{"compound": "iron lithium zinc germanide (Fe8Li3ZnGe4)", "space_group": "I4/mmm", "method": "DFT-PBEsol", "mass per unit volume [g cm⁻³]": 7.149, "average nearest-neighbor distance [Å]": 2.448, "cell length a [Å]": 6.054, "c-axis length [Å]": 10.44, "⟨d⟩ from the Fe site to its 14 NNs [Å]": 2.672}
{"compound": "manganese molybdenum oxide (Mn3MoO6)", "space_group": "R-3", "method": "DFT-r2SCAN", "mass per unit volume [g cm⁻³]": 5.124, "average nearest-neighbor distance [Å]": 1.971, "cell length a [Å]": 8.825, "c-axis length [Å]": 10.29, "⟨d⟩ from the Mo site to its 6 NNs [Å]": 1.942}
{"compound": "Mo-Al compound Mo3Al", "space_group": "Fm-3m", "method": "DFT-PBEsol", "mass per unit volume [g cm⁻³]": 8.681, "average nearest-neighbor distance [Å]": 2.694, "cell length a [Å]": 6.222, "⟨d⟩ from the Mo site to its 8 NNs [Å]": 2.694, "measured": "Mo3Al (Pm-3n): density 8.2 g/cm³"}
{"compound": "AgNi2InSb", "space_group": "P3m1", "method": "DFT-r2SCAN", "mass per unit volume [g cm⁻³]": 9.022, "average nearest-neighbor distance [Å]": 2.605, "cell length a [Å]": 4.232, "c-axis length [Å]": 5.480, "⟨d⟩ from the Ag site to its 11 NNs [Å]": 2.870}
{"compound": "KAg2PCl6", "space_group": "R3", "method": "DFT-PBEsol", "mass per unit volume [g cm⁻³]": 3.069, "average nearest-neighbor distance [Å]": 2.430, "cell length a [Å]": 6.860, "c-axis length [Å]": 19.86, "⟨d⟩ from the P site to its 6 NNs [Å]": 2.477}
{"compound": "LaFCl2", "space_group": "P63/mmc", "method": "HSE06+D3", "mass per unit volume [g cm⁻³]": 3.887, "average nearest-neighbor distance [Å]": 2.692, "cell length a [Å]": 4.157, "c-axis length [Å]": 13.06, "⟨d⟩ from the Cl site to its 6 NNs [Å]": 2.983}
{"compound": "SnCd2Se3S", "space_group": "Cc", "method": "DFT-HSE06", "mass per unit volume [g cm⁻³]": 4.979, "average nearest-neighbor distance [Å]": 2.507, "cell length a [Å]": 12.29, "b-axis length [Å]": 8.152, "c-axis length [Å]": 8.155, "β angle of the conventional unit cell [degrees]": 90.74}
{"compound": "CsLiCdF6", "space_group": "P-31c", "method": "DFT-r2SCAN", "mass per unit volume [g cm⁻³]": 3.729, "average nearest-neighbor distance [Å]": 2.109, "cell length a [Å]": 5.379, "c-axis length [Å]": 13.02, "⟨d⟩ from the Cd site to its 6 NNs [Å]": 2.083}